crystal & space group & functional & result \\
\hline
trigonal CoAlPaO$_6$ & P312 & r²SCAN+U & number of electrons in occupied 3d states per Co atom 6.9; Co 3d-band center vs. VBM (occupied states) -3.55 eV; number of electrons in occupied 3p states per Al atom 0.6; Al 3p-band center vs. VBM (occupied states) -3.85 eV; number of electrons in occupied 6d states per Pa atom 1.5; Pa 6d-band center vs. VBM (occupied states) -3.52 eV \\
K2BaOsO5 & Immm & r2SCAN & number of electrons in occupied 2p states per O atom 5.0; O 2p-band center vs. VBM (occupied states) -3.23 eV \\
rhombohedral BaPd(PO$_4$)$_2$ & R$\bar{3}$ & r2SCAN & number of electrons in occupied 2p states per O atom 5.0; O 2p-band center vs. VBM (occupied states) -2.86 eV \\
ScMgIr4 & F-43m & r2SCAN & number of electrons in occupied 3d states per Sc atom 1.8; occupied Sc 3d band centre relative to E$_F$ -2.62 eV; number of electrons in occupied 5d states per Ir atom 8.0; occupied Ir 5d band centre relative to E$_F$ -3.26 eV \\
tetragonal LaY$_9$In$_2$ & P4/mmm & r2SCAN & number of electrons in occupied 5d states per La atom 2.7; occupied La 5d band centre relative to E$_F$ -0.99 eV; number of electrons in occupied 4f states per La atom 0.1; occupied La 4f band centre relative to E$_F$ -0.55 eV; number of electrons in occupied 4d states per Y atom 2.0; occupied Y 4d band centre relative to E$_F$ -1.08 eV \\
C9H13N5S2 & P-1 & r²SCAN+rVV10 & number of electrons in occupied 3p states per S atom 4.5; S 3p-band center vs. VBM (occupied states) -1.37 eV \\
monoclinic Na$_2$AuNpO$_6$ & C2/m & r2SCAN & number of electrons in occupied 5d states per Au atom 8.7; Au 5d-band center vs. VBM (occupied states) -3.79 eV; number of electrons in occupied 6d states per Np atom 1.8; Np 6d-band center vs. VBM (occupied states) -3.81 eV; number of electrons in occupied 5f states per Np atom 3.5; Np 5f-band center vs. VBM (occupied states) -2.46 eV \\
KNaCaMg5Si8O22F2 & C2 & r2SCAN & number of electrons in occupied 2p states per F atom 5.8; F 2p-band center vs. VBM (occupied states) -3.58 eV \\
monoclinic Na$_2$TiO$_2$S & C2/c & r2SCAN & number of electrons in occupied 3d states per Ti atom 2.1; Ti 3d-band center vs. VBM (occupied states) -3.03 eV; number of electrons in occupied 2p states per O atom 5.0; O 2p-band center vs. VBM (occupied states) -2.64 eV; number of electrons in occupied 3p states per S atom 5.1; S 3p-band center vs. VBM (occupied states) -1.15 eV \\
monoclinic Rb$_2$YBiS$_4$ & P2/m & r²SCAN+rVV10 & number of electrons in occupied 3p states per S atom 4.9; S 3p-band center vs. VBM (occupied states) -1.72 eV \\
monoclinic In$_2$PaBr$_4$Cl$_2$ & C2/m & r²SCAN+rVV10 & number of electrons in occupied 5s states per In atom 1.9; In 5s-band center vs. VBM (occupied states) -3.67 eV; number of electrons in occupied 5p states per In atom 0.7; number of electrons in occupied 6d states per Pa atom 2.2; number of electrons in occupied 5f states per Pa atom 1.8; Pa 5f-band center vs. VBM (occupied states) -1.43 eV \\
rhombohedral Hf$_3$Fe$_8$Ge & R3m & r2SCAN & number of electrons in occupied 4p states per Ge atom 3.2; occupied Ge 4p band centre relative to E$_F$ -3.83 eV \\
tetragonal Y$_2$IrPt$_3$Al$_4$ & P$\bar{4}$m2 & r2SCAN & number of electrons in occupied 4d states per Y atom 1.9; occupied Y 4d band centre relative to E$_F$ -2.70 eV; number of electrons in occupied 5d states per Ir atom 8.2; occupied Ir 5d band centre relative to E$_F$ -2.95 eV; number of electrons in occupied 5d states per Pt atom 9.0; occupied Pt 5d band centre relative to E$_F$ -4.08 eV \\
monoclinic Ag$_2$In$_4$Ga & C2/m & r2SCAN & number of electrons in occupied 4d states per Ag atom 9.7; occupied Ag 4d band centre relative to E$_F$ -5.44 eV; number of electrons in occupied 5s states per In atom 1.2; occupied In 5s band centre relative to E$_F$ -5.21 eV; number of electrons in occupied 5p states per In atom 1.9; occupied In 5p band centre relative to E$_F$ -3.32 eV \\
hexagonal La$_3$CoIn$_3$Sn$_2$ & P$\bar{6}$2m & r2SCAN & number of electrons in occupied 5p states per Sn atom 2.8; occupied Sn 5p band centre relative to E$_F$ -2.16 eV \\
Sr2Cu2TeO6Br2 & P21/c & r²SCAN+U & number of electrons in occupied 4p states per Br atom 5.7; Br 4p-band center vs. VBM (occupied states) -1.33 eV; number of electrons in occupied 2p states per O atom 5.1; O 2p-band center vs. VBM (occupied states) -2.75 eV \\
tetragonal GdCoSi$_3$ & I4mm & r2SCAN & number of electrons in occupied 5d states per Gd atom 2.4; occupied Gd 5d band centre relative to E$_F$ -3.62 eV; number of electrons in occupied 4f states per Gd atom 7.1; occupied Gd 4f band centre relative to E$_F$ -5.20 eV; number of electrons in occupied 3d states per Co atom 8.1; occupied Co 3d band centre relative to E$_F$ -2.32 eV \\
Sc11Al2Ge8 & I4/mmm & r2SCAN & number of electrons in occupied 4p states per Ge atom 3.3; occupied Ge 4p band centre relative to E$_F$ -2.60 eV \\
monoclinic TlAc$_2$PuO$_8$ & P2/m & r2SCAN & number of electrons in occupied 6s states per Tl atom 0.9; Tl 6s-band center vs. VBM (occupied states) -5.22 eV; number of electrons in occupied 6p states per Tl atom 0.6; Tl 6p-band center vs. VBM (occupied states) -2.86 eV; number of electrons in occupied 6d states per Ac atom 1.0; Ac 6d-band center vs. VBM (occupied states) -2.67 eV \\
Y6Bi2As3Te & C2/m & r²SCAN+rVV10 & number of electrons in occupied 4d states per Y atom 2.0; number of electrons in occupied 6s states per Bi atom 1.6; occupied Bi 6s band centre relative to E$_F$ -10.99 eV; number of electrons in occupied 6p states per Bi atom 3.9; occupied Bi 6p band centre relative to E$_F$ -2.39 eV; number of electrons in occupied 4s states per As atom 1.5 \\
monoclinic La$_8$CoGa$_2$ & C2/m & r2SCAN & number of electrons in occupied 5d states per La atom 2.3; occupied La 5d band centre relative to E$_F$ -1.29 eV; number of electrons in occupied 4f states per La atom 0.1; occupied La 4f band centre relative to E$_F$ -0.91 eV; number of electrons in occupied 3d states per Co atom 7.8; occupied Co 3d band centre relative to E$_F$ -1.94 eV \\
LaMgCu & Pmma & r2SCAN & number of electrons in occupied 5d states per La atom 2.6; occupied La 5d band centre relative to E$_F$ -1.64 eV; number of electrons in occupied 4f states per La atom 0.1; occupied La 4f band centre relative to E$_F$ -1.22 eV; number of electrons in occupied 3d states per Cu atom 9.7; occupied Cu 3d band centre relative to E$_F$ -3.21 eV \\
monoclinic CsCr$_5$S$_8$ & C2/m & r2SCAN & number of electrons in occupied 5p states per Cs atom 6.0; Cs 5p-band center vs. VBM (occupied states) -8.21 eV; number of electrons in occupied 3d states per Cr atom 4.7; Cr 3d-band center vs. VBM (occupied states) -2.22 eV; number of electrons in occupied 3p states per S atom 4.7; S 3p-band center vs. VBM (occupied states) -2.97 eV \\
monoclinic MnNi$_5$Rh$_4$ & C2/m & r2SCAN & number of electrons in occupied 3d states per Mn atom 5.6; occupied Mn 3d band centre relative to E$_F$ -2.54 eV; number of electrons in occupied 3d states per Ni atom 8.7; occupied Ni 3d band centre relative to E$_F$ -2.16 eV; number of electrons in occupied 4d states per Rh atom 8.3; occupied Rh 4d band centre relative to E$_F$ -2.87 eV \\